H2_ads → 2 H_ads on Mo(321) (SiCl precoverage = 5.4 nm⁻²), 1.11 nm² of surface per periodic cell by harmonic transition-state theory on optB88-vdW//rev-vdW-DF2 (remark: the same calculation in rev-vdW-DF2 missed its lab check on clean surfaces' barriers; the layer is metastable) → log10 γ (reaction probability per gas-phase collision with the surface, no blocking by the layer, 300 °C) -0.4
reaction Ru(cymene)(tmm)* → Ru(cyclo[C(CH(CH3)2)CHCHC(CH2)CHCH])(tmm)* + H* on Ru(0001) precovered with 5.0 H per nm², 1.59 nm² cell, cymene: p-cymene, tmm: trimethylenemethane by harmonic transition-state theory on optB88-vdW//rev-vdW-DF2 (remark: the same calculation in rev-vdW-DF2 missed its lab check on clean surfaces' barriers; the search may have missed a lower arrangement of the layer; any barrier to entering the layer is left out; may be too fast, as any rise to the separated fragments isn't counted) → log10 γ (reaction probability per gas-phase collision with the surface, no blocking by the layer, 300 °C) 0.0